Rb3BiO4 in R3c; DFT-r2SCAN; enthalpy of formation: -1.35 eV/atom
Sr6N3Cl2F in P-3m1; rev-vdW-DF2; enthalpy of formation: -1.76 eV/atom